Calculated properties

r2SCAN+U predicts that a neutral F vacancy in TiF3 [C2/c] (site 8f at 0.2 0.05 0.24, F-rich) has a defect formation energy of 6.18 eV.